formula  space group  theory  remark  E_form [eV per atom]
Ba6AlIn3O12  Amm2  GGA-PBEsol  -  -2.4
BaFeP  P4/nmm  HSE  doubtful: it includes the strain energy of another functional's geometry  -0.4
RbAlPH  P63mc  PET-OMat-S (machine-learned potential)  -  -0.5
Ta3NbCo4P4  Pm  GGA-PBEsol  -  -1.0
Nb2V2N5  Cm  GGA-PBEsol  -  -1.2
SnGeS2SeTe  P1  TM  doubtful: it includes the strain energy of another functional's geometry  -0.3
Zr2NbBi  P4/mmm  AM05  doubtful: it includes the strain energy of another functional's geometry  -0.2
MnFe2PtNi2  Pm  optB88-vdW  doubtful: it includes the strain energy of another functional's geometry  -0.1
BaMgSi  Pnma  optB88-vdW  doubtful: it includes the strain energy of another functional's geometry  -0.5
CuAuSn  F-43m  PET-MAD-S 1.6 (machine-learned potential)  -  0.0
Ti4IrAu  P4/mmm  r²SCAN  -  -0.6
Sr2PdNiAs4  Amm2  GGA-PBEsol  -  -0.8
Nb2W2Mo3  C2/m  SG4  doubtful: it includes the strain energy of another functional's geometry  -0.1
In4Ga2SbP5  C2/m  GGA-PBEsol  -  0.0
Pd7Ag2  P-31m  SevenNet-l3i5 (machine-learned potential)  -  0.0
BaCuSn3  I4mm  MACE-MPA-0 (machine-learned potential)  -  -0.4